PBEsol with a finer k-mesh on r2SCAN+rVV10 geometries predicts that a shorted capacitor of polar (Pca21) HfO2 (001) between Mo(110) electrodes (8 cation planes thick, bcc Mo strained to fit the film, abrupt single-domain model, polarization counted from cubic fluorite) (remark: the same calculation in r2SCAN+rVV10 missed its lab check; includes any change in the interface's bonding) has a switching-induced shift of the electron injection barrier (P away from minus toward the electrode) of -0.44 eV.
hybrid DFT (HSE06) predicts that an interstitial H atom near the interface of a Si₃N₄ layer on Si(001) (in a-Si₃N₄, 1.5 Å from interface 2, bonded to 1 N when q = +1 and to 1 Si when q = -1, E_F − E_VBM(Si) = 0, H₂ molecular reference) (remark: one site in one model; its depth differs with its charge; not checked against measurements) has a defect formation energy E_f for q = -1 of 1.46 eV.
RPBE//rev-vdW-DF2 predicts that the elementary step HCOOH* → HCO* + OH* over Mo(110) at a (Cp) precoverage of 2.3 per nm² (supercell area of 1.75 nm²) has an E_a from the adsorbed reactant of 0.17 eV and a reverse activation barrier from the separately adsorbed products of 1.29 eV.
LAK on r2SCAN geometries predicts that an O atom (bonded to 2 Ga and 2 Zn at 1.91 to 2.12 Å) in non-crystalline Ga-Zn oxide of metal composition Ga:Zn = 5:1 (quenched, defect-free, sample ID 4) (remark: such values missed their lab check; a learned potential made the glass) has an electric quadrupole coupling constant C_Q of the O-17 nucleus of -2.24 MHz.